Computed values

1. Co₂NiRu₅ (I4/mmm): MS0 (remark: doubtful: it includes the strain energy of another functional's geometry) formation energy 0.17 eV/atom